Calculated properties

r2SCAN meta-GGA run on LaNi₄Ga (Cmmm) finished: volume per atom = 14.6 A^3/atom
DFT (PBEsol) run on InCdVBr6 (P312) finished: isotropic aggregate VS = 1.246 km s⁻¹, θD^el = 133.1 K
r2SCANh run on low-pressure magnesium boron nitride, -1.5% biaxial strain parallel to (0001) finished: calculated band gap = 2.69 eV
PET-OMat-S (machine-learned potential) run on FeGa₂Si (P6₃/mmc) (remark: doubtful: the cell is unstable against strain in DFT) finished: arithmetic mean of the Voigt and Reuss shear moduli = 33.79 GPa, VRH-averaged elastic modulus E = 92.68 GPa, C11 = 193.9 GPa, C12 = 160.8 GPa, C13 = 47.93 GPa, C33 = 200.3 GPa
DFT (PBEsol) run on CsRbHfCl4Br2 (I-4m2) finished: effective mass of electrons = 1.54 mₑ
HSE06 hybrid DFT run on Zr₂Al (I4/mcm) finished: softest optical mode frequency at q = 0 (negative if unstable) = 107.7 1/cm
r2SCAN meta-GGA run on Cu₇In (Fm3̄m), fixed Pt₇In cell finished: nearest-neighbor distance averaged over all atoms = 2.811 Å, mean bond length between the Cu site and its 12 nearest neighbours = 2.811 Å
PET-OMAD-S (machine-learned potential) run on Sn₃Ge₁₁ (R3m) finished: volume per atom = 25.2 A^3/atom
DFT (PBEsol) run on Mo₂CP (P6₃/mmc) (remark: without LO-TO splitting) finished: highest-frequency Γ mode without LO–TO splitting = 609 1/cm
r2SCAN meta-GGA run on Zn₃CdO₂SeS (P1) finished: average distance from Se to its 4 nearest neighbors = 2.476 Å
LDA (VWN) run on Y₃ScC₂ (R3̄m) finished: density of states N(E) averaged over approximately EF ± 0.4 eV = 0.851 states/eV per atom
bond-order (force field) run on Cd5Se3Te2 (R3m), -1.5% uniaxial strain along [0001] finished: strain energy Es = 1.216 meV atom⁻¹, longitudinal stress in uniaxial tension (+) or compression (−) = -0.865 GPa